First-principles data

An F atom (in C4F5; bonded to C; F-C 1.30 Å) of reacted hexafluorobutadiene (split into C5H3F5 (with CH3 from the slab, with no bond to the surface) and F (on Si)) on amorphous SiO$_{2}$ with 4.1 Si-CH$_{3}$ groups/nm² (surface coverage 0.69 nm⁻²) was studied in r2SCAN on r2SCAN+rVV10 geometries (remark: one small patch, and a learned potential made the glass; other products may be lower), where its Bader charge on F in the ground state equals -0.65 e, its Bader charge on F in the core-hole state, including the charge of the hole equals 0.06 e and its adsorbate's uptake of Bader electrons in response to core ionisation (overstates the charge transfer) equals 0.14.
An F atom (in F5W; bonded to W, and to Hf of the surface; F-W 2.10 Å, F-surface Hf 2.13 Å; one of 2 alike) of the adsorbed product of the step O-H* + WF6 → O-WF5* + HF on hydroxylated m-HfO$_{2}$($\bar{1}$11) with terminal and bridging OH coverages of 2.3 and 2.3 nm⁻² (surface coverage 0.76 nm⁻²) was studied in r2SCAN on r2SCAN+rVV10 geometries (remark: the product may have lower forms), where its Bader charge on F in the ground state equals -0.71 e, its Bader charge on F in the core-hole state, including the charge of the hole equals -0.01 e, its adsorbate's uptake of Bader electrons in response to core ionisation (overstates the charge transfer) equals 0.23 and its spread of the F 1s initial-state shifts across like atoms (highest minus lowest) equals 0.08 eV.